Calculated properties

compound & symmetry & system & functional & remark & result \\
\hline
LaSc6AlN8 & Pmm2 & - & PBE & - & D(E) averaged from about 0.4 eV below to about 0.4 eV above EF 0.054 states/eV per atom \\
VCo2NiSi8 & P4/mmm & at a pressure of 4 GPa & PBEsol & - & D(E) averaged from about 0.4 eV below to about 0.4 eV above EF 0.454 states/eV per atom \\
Ti3V2S2Se8 & P3m1 & fixed Zr3V2S2Se8 cell & LDA & - & D(E) averaged from about 0.4 eV below to about 0.4 eV above EF 0.559 states/eV per atom; spin polarisation near the Fermi level 38.52 %; maximum local spin moment 1.130 Bohr magnetons \\
Ga7InN8 & Cmmm & fixed Sc7InN8 cell & PBE & - & D(E) averaged from about 0.4 eV below to about 0.4 eV above EF 0.098 states/eV per atom \\
GaSb & Pa-3 & - & rev-vdW-DF2 & - & D(E) averaged from about 0.4 eV below to about 0.4 eV above EF 0.201 states/eV per atom; relative total energy (P4/nmm phase taken as zero) -181.1 meV/atom \\
AgPtCu2Al8 & C222 & - & r²SCAN & doubtful & D(E) averaged from about 0.4 eV below to about 0.4 eV above EF 0.323 states/eV per atom \\
BaSrRuTiO6 & P4/nmm & - & PBEsol & - & D(E) averaged from about 0.4 eV below to about 0.4 eV above EF 0.352 states/eV per atom; spin polarisation near the Fermi level 6.06 %; maximum local spin moment 0.417 Bohr magnetons \\
PdS2 & Pa-3 & fixed PdSe2 cell & LAK & - & D(E) averaged from about 0.4 eV below to about 0.4 eV above EF 0.629 states/eV per atom \\
NaMo6Se8 & R-3 & - & vdW-DF-cx & - & D(E) averaged from about 0.4 eV below to about 0.4 eV above EF 0.548 states/eV per atom \\
Nb2CN & Imma & - & vdW-DF & - & D(E) averaged from about 0.4 eV below to about 0.4 eV above EF 0.372 states/eV per atom \\
Hf6ZrN7 & C2/m & - & PBE & - & D(E) averaged from about 0.4 eV below to about 0.4 eV above EF 0.315 states/eV per atom \\
Ta2W2Ge3Si5 & Pm & uniaxially strained by +2.4% along [001] & r²SCAN & - & D(E) averaged from about 0.4 eV below to about 0.4 eV above EF 0.248 states/eV per atom; strain energy per atom 10.20 meV/atom; σ (uniaxial, tension positive) 9.238 GPa \\